Calculated properties

Q: What does r²SCAN ΔSCF on r²SCAN+rVV10 geometries give for a surface Zr atom (bonded to 6 O, and to O of the adsorbate; 1.2 Å below the adsorbate-free surface's top heavy atom) beside adsorbed atomic O on ZrO₂(1̄11) (monoclinic, hydroxylated, bridging OH at 4.5 nm⁻²) (coverage 0.75 per nm²) (remark: its lab check passed, but had no case like this; a bond of the surface opens; less sure for a transition metal in a compound)?
A: The Zr 3d5/2 binding energy shift relative to the substrate peak is 0.50 eV, the ΔBE_initial(Zr 3d5/2) vs. substrate peak is 0.39 eV and the screening component of the substrate-referenced zirconium 3d5/2 binding-energy shift is 0.11 eV.